crystal; space group; case; theory; remark; result; experiment
Ni3In; Pm-3m; -; GGA-PBE; -; "near-Fermi-level density of states (DOS, window half-width ≈ 0.2 eV) 1.009 states/eV per atom; Fermi-surface average of v_F 2.311 10⁵ m/s; near-E_F spin polarization -53.00 %; max. atomic spin moment m_s 0.249 μB"; -
FeSc₂O₃S; P-6m2; S-site P (P_S), substitution level 1/4; GGA-PBEsol; -; "cell length a 3.304 Å; unit-cell parameter c 10.69 Å; avg. dopant–NN distance (6 neighbors) 2.644 Å; relative change in mean atomic volume 1.042 %"; -
SnGeF₄; P2₁; -; r2SCAN+rVV10+SOC; doubtful; m_e* 0.99 m_e; -
Cr₂AsSb; Pmn2₁; -; PET-OMat-S (machine-learned potential); -; compression modulus 58 GPa; -
Ge₅Si; P3m1; (11-20) surface plane, d_slab = 8.1 Å, hydrogen termination; GGA-PBE; -; "centre-to-centre vertical distance between the film's highest and lowest atoms other than hydrogen 6.029 Å; d_min (non-H atoms only) 2.411 Å"; -
Ge₂Si; Pmn2₁; (100) surface plane, d_slab = 7.8 Å, hydrogen termination; RPBE; -; ionisation energy 4.5 eV; -
SiGe; C2/m; -; HSE06@PBE; -; "calculated largest E_g near the Fermi energy 0.999 eV; calculated energy of the lowest unoccupied state relative to the highest occupied state 0.999 eV"; Si0.5Ge0.5 (alloy, amorphous): optical gap = 1.45 eV (film, hydrogenated a-Si,Ge:H, about 50 at.% Ge, glow discharge, Tauc plot)
ZnGeBr6; R3; sheet, 2 layers; revPBE+D3; -; calculated energy band gap 1.4 eV; -
Cd₆SSe₅; R3; neutral Se vacancy defect (Vac_Se) (site 2 of 3), 24 atoms per supercell; r2SCAN+D4; -; "calculated largest E_g near the Fermi energy 1.532 eV; calculated energy of the lowest unoccupied state relative to the highest occupied state 1.532 eV"; -
Re₃Se₄Cl; P-1; free-standing 2D crystal, 2L; r2SCAN+rVV10; -; ionisation energy 6.6 eV; -
Bi₃Sr₄; I-43d; Bi-site In (In_Bi), with 16.7% indium; GGA-PBE; -; "cell length a 10.25 Å; avg. dopant–NN distance (8 neighbors) 3.667 Å; relative change in mean atomic volume 0.934 %"; -
Pt₆TeSe₁₀S; -; free-standing 2D crystal; GGA-PBEsol; -; heat of formation -0.4 eV atom⁻¹; -
ilmenite cadmium metastannate; R-3; -; GGA-PBEsol; doubtful; "relative permittivity ε_r (electronic contribution, averaged over directions) 4.997; directionally averaged long-wavelength refractive index 2.235"; -
Al₄GaP₅; Imm2; -; r²SCAN; -; "cell length a 3.872 Å; lattice parameter b 19.35 Å; unit-cell parameter c 5.472 Å; crystallographic density D_x 2.693 g/cm3; average distance from each atom to its closest neighbor 2.369 Å; shortest interatomic distance d_min 2.368 Å"; -
SnHfO₄; Cmmm; (010) surface plane, film thickness 10.4 Å; GGA-PBE; -; ionisation energy 7.0 eV; -
Cd3SeS2; Imm2; (100) surface, 8.4 Å film; r2SCAN+D3(BJ); -; CBM depth below vacuum 4.2 eV; -
boron nitride (BN); P-6m2; -; rVV10; -; "polycrystalline shear modulus in the Voigt-Reuss-Hill approximation 92.80 GPa; modulus of elasticity (Hill average) 226.8 GPa; stiffness matrix element C11 864.8 GPa; stiffness matrix element C12 190.6 GPa; stiffness matrix element C13 -1.11 GPa; stiffness matrix element C33 36.45 GPa"; "BN (cubic, F-43m): shear modulus = 409 GPa; BN (α, P63/mmc): Young's modulus = 84.83 GPa (ceramic, 298 K, hot-pressed, parallel to pressing direction)"
Zn3SeTe2; Cmc21; neutral Te vacancy (site 2 of 2), 24-atom cell; GGA-PBE; -; "average outward displacement of the defect's nearest neighbors -0.037 Å; maximum host-atom displacement 1.223 Å"; -
romarchite (tin monoxide); -; -; PBE+D3; -; near-Fermi-level density of states (DOS, window half-width ≈ 0.4 eV) 0.030 states/eV per atom; -
NbHf₃N₄; Pm-3m; Hf-site Zr (Zr_Hf), with 8.33% zirconium; GGA-PBE; -; near-Fermi-level density of states (DOS, window half-width ≈ 0.4 eV) 0.391 states/eV per atom; -
Al₆ThLu; P-6m2; neutral interstitial C (Cᵢ), 24-atom host supercell, chemical potentials taken from the elemental phases; r2SCAN+SOC; doubtful: it includes the strain energy of another functional's geometry; defect formation energy 1.0 eV; -
Rh₂BaAsP; I4mm; (100) surface plane, film thickness 4.0 Å; PW91; doubtful: it includes the strain energy of another functional's geometry; surface energy 1.0 J/m²; -
Sn₃TiS₄TeSe₃; R3m; -; r²SCAN; doubtful: it includes the strain energy of another functional's geometry; heat of formation -0.6 eV atom⁻¹; -
SnAlCu₆; Pmm2; -; PET-MAD-S 1.6 (machine-learned potential); -; volume 13 A^3/atom; -